{"compound": "gaseous Ru(CO)3(NMe3)", "system": "name: tricarbonyl(trimethylamine)ruthenium", "method": "binary-encounter-Bethe (BEB) theory on Hartree-Fock orbitals with an ωB97M-V threshold", "remark": "not checked against measurements; Hartree-Fock's electronic state may differ from DFT's", "total electron-impact ionization cross section at 8 eV [Å²]": 0.129, "total electron-impact ionization cross section at 10 eV [Å²]": 0.753, "total electron-impact ionization cross section at 12 eV [Å²]": 1.69, "total electron-impact ionization cross section at 15 eV [Å²]": 3.17, "total electron-impact ionization cross section at 20 eV [Å²]": 7.10, "total electron-impact ionization cross section at 30 eV [Å²]": 14.4}
{"compound": "gaseous W(OMe)3", "system": "name: trimethoxotungsten", "method": "binary-encounter-Bethe (BEB) theory on Hartree-Fock orbitals with an ωB97M-V threshold", "remark": "not checked against measurements; Hartree-Fock's electronic state may differ from DFT's", "total electron-impact ionization cross section at 8 eV [Å²]": 0.376, "total electron-impact ionization cross section at 10 eV [Å²]": 1.09, "total electron-impact ionization cross section at 12 eV [Å²]": 1.76, "total electron-impact ionization cross section at 15 eV [Å²]": 3.36, "total electron-impact ionization cross section at 20 eV [Å²]": 6.66, "total electron-impact ionization cross section at 30 eV [Å²]": 12.1}
{"compound": "gaseous Co(OAc)", "system": "name: (acetato)cobalt", "method": "binary-encounter-Bethe (BEB) theory on Hartree-Fock orbitals with an ωB97M-V threshold", "remark": "not checked against measurements; Hartree-Fock's electronic state may differ from DFT's", "total electron-impact ionization cross section at 8 eV [Å²]": 0.0873, "total electron-impact ionization cross section at 10 eV [Å²]": 0.492, "total electron-impact ionization cross section at 12 eV [Å²]": 0.834, "total electron-impact ionization cross section at 15 eV [Å²]": 1.51, "total electron-impact ionization cross section at 20 eV [Å²]": 3.14, "total electron-impact ionization cross section at 30 eV [Å²]": 5.94}
{"compound": "gaseous GaMe(OEt)", "system": "name: ethoxo(methyl)gallium", "method": "binary-encounter-Bethe (BEB) theory on Hartree-Fock orbitals with an ωB97M-V threshold", "remark": "not checked against measurements", "total electron-impact ionization cross section at 8 eV [Å²]": 0.0617, "total electron-impact ionization cross section at 10 eV [Å²]": 0.346, "total electron-impact ionization cross section at 12 eV [Å²]": 0.694, "total electron-impact ionization cross section at 15 eV [Å²]": 1.73, "total electron-impact ionization cross section at 20 eV [Å²]": 4.48, "total electron-impact ionization cross section at 30 eV [Å²]": 8.49}
{"compound": "gaseous RhCp(CO)(CNMe)", "system": "name: carbonyl(cyclopentadienyl)(methyl isocyanide)rhodium", "method": "binary-encounter-Bethe (BEB) theory on Hartree-Fock orbitals with an ωB97M-V threshold", "remark": "not checked against measurements; Hartree-Fock's electronic state may differ from DFT's", "total electron-impact ionization cross section at 8 eV [Å²]": 0.361, "total electron-impact ionization cross section at 10 eV [Å²]": 1.09, "total electron-impact ionization cross section at 12 eV [Å²]": 2.30, "total electron-impact ionization cross section at 15 eV [Å²]": 4.45, "total electron-impact ionization cross section at 20 eV [Å²]": 9.08, "total electron-impact ionization cross section at 30 eV [Å²]": 16.7}
{"compound": "gaseous Nb(NtBu)(OH)2", "system": "name: (tert-butylimido)dihydroxoniobium", "method": "binary-encounter-Bethe (BEB) theory on Hartree-Fock orbitals with an ωB97M-V threshold", "remark": "not checked against measurements; Hartree-Fock's electronic state may differ from DFT's", "total electron-impact ionization cross section at 8 eV [Å²]": 0.113, "total electron-impact ionization cross section at 10 eV [Å²]": 0.420, "total electron-impact ionization cross section at 12 eV [Å²]": 1.04, "total electron-impact ionization cross section at 15 eV [Å²]": 2.64, "total electron-impact ionization cross section at 20 eV [Å²]": 6.90, "total electron-impact ionization cross section at 30 eV [Å²]": 13.3}
{"compound": "gaseous TiCp(NMe2)", "system": "name: (cyclopentadienyl)(dimethylamido)titanium", "method": "binary-encounter-Bethe (BEB) theory on Hartree-Fock orbitals with an ωB97M-V threshold", "remark": "not checked against measurements; Hartree-Fock's electronic state may differ from DFT's", "total electron-impact ionization cross section at 8 eV [Å²]": 0.269, "total electron-impact ionization cross section at 10 eV [Å²]": 1.12, "total electron-impact ionization cross section at 12 eV [Å²]": 2.45, "total electron-impact ionization cross section at 15 eV [Å²]": 4.56, "total electron-impact ionization cross section at 20 eV [Å²]": 9.17, "total electron-impact ionization cross section at 30 eV [Å²]": 16.0}
{"compound": "gaseous Rh(CNMe)", "system": "name: (methyl isocyanide)rhodium", "method": "binary-encounter-Bethe (BEB) theory on Hartree-Fock orbitals with an ωB97M-V threshold", "remark": "not checked against measurements; Hartree-Fock's electronic state may differ from DFT's", "total electron-impact ionization cross section at 8 eV [Å²]": 0.409, "total electron-impact ionization cross section at 10 eV [Å²]": 0.944, "total electron-impact ionization cross section at 12 eV [Å²]": 1.74, "total electron-impact ionization cross section at 15 eV [Å²]": 3.08, "total electron-impact ionization cross section at 20 eV [Å²]": 5.32, "total electron-impact ionization cross section at 30 eV [Å²]": 8.61}